triclinic MgCdZnO3 [P1, #1], N(O) center (next to 1 Cd and 3 Mg), substituted fraction x = 1/12 by MACE-MPA-0+D3(BJ) (machine-learned potential) -> energy of substitution 5.2 eV
orthorhombic ordered W0.5Mo0.5Pt [Pmm2, #25], Mn(Mo) center, substituted fraction x = 1/8 by r2SCAN meta-GGA -> energy of substitution -0.2 eV